Computed values

Au2SnSb (R3m, No. 160) by r2SCAN → unit-cell parameter a 4.176 angstrom, unit-cell edge length c 18.79 angstrom, crystallographic density D_x 11.14 g/cc, average nearest-neighbor distance ⟨d_NN⟩ 2.852 angstrom
MgLaNi2P2 (P-3m1, No. 164), -1.5% biaxial strain in the (11-20) plane by MS0 → volume 15 A^3/atom
Ca2Ir2AlSi (P4mm) by r2SCAN → e-ph resistivity at room temperature (I ∥ ab) 27.32 micro-ohm cm, ρ_c (phonon-limited, 300 K) 29.20 micro-ohm cm, EPC constant λ 0.240, mean free path l_e of conduction electrons at room temperature 8.042 nm
SrYAuS3 (Cmcm) by HSE06 (remark: without LO-TO splitting) → ω_max(Γ) 307 cm^-1
PtSe (R3m), +2% biaxial strain in the (0001) plane by r2SCAN → volume 20 A^3/atom
BaAg2O2 (I41/amd, No. 141) by r2SCAN → formation enthalpy -1.3 eV per atom
TiFeNiAl (F-43m, No. 216), +4.5% biaxial strain in the (001) plane by EAM (force field) (remark: without LO-TO splitting) → ω_max(Γ) 291 cm^-1
Cd4SSeTe2 (P3m1, No. 156) by PBEsol (remark: without LO-TO splitting) → ω_max(Γ) 265 cm^-1
Mn2CoGa (P4mm, No. 99) by LDA → mean density of states in a window of roughly ±0.2 eV centred on E_F 1.042 states/eV per atom, ⟨v_F⟩ 1.646 10⁵ m/s, spin polarisation of the electronic states near the Fermi level 30.71 %, maximum site-projected spin moment 2.808 μB
TiSTe (P-3m1, No. 164), -4.5% biaxial strain in the (0001) plane by LDA → volume 20 A^3/atom
In2AsN (P4/mmm), at 8 GPa by r2SCAN (remark: without LO-TO splitting) → ω_max(Γ) 295 cm^-1
CaMgGe (F-43m) by r2SCAN → formation enthalpy -0.6 eV per atom